{"compound": "ordered W0.25Mo0.75SSe", "space_group": "P-6m2", "method": "DD-PBE0", "calculated widest gap near the Fermi level [eV]": 1.048, "calculated gap between filled and empty levels [eV]": 1.048}